Compound, Case, Method, sum of the sphere-projected local magnetic moments on the SiF2(OH) at 10.3 fs [Bohr magnetons], sum of the sphere-projected local magnetic moments on the SiF2(OH) at 20.8 fs [Bohr magnetons], sum of the sphere-projected local magnetic moments on the SiF2(OH) at 32.06 fs [Bohr magnetons], sum of the sphere-projected local magnetic moments on the SiF2(OH) at 46.43 fs [Bohr magnetons], sum of the sphere-projected local magnetic moments on the SiF2(OH) at 65.93 fs [Bohr magnetons], sum of the sphere-projected local magnetic moments on the SiF2(OH) at 91.43 fs [Bohr magnetons]
"α-cristobalite SiO2(101) with 4.9 F per nm², further modified by adding HF (3.7 per nm²)", "recoil ejection of SiF2(OH) from the surface, single 13.49 eV recoil event, entire SiF2(OH) fragment knocked perpendicularly away from the surface, initially held by 1 Si–O bond with its Si atom 1.03 Å lower than the highest atom, lateral cell area 1.63 nm², 0 K", r2SCAN molecular dynamics, 0.00, 0.00, 0.00, 0.00, 0.00, 0.00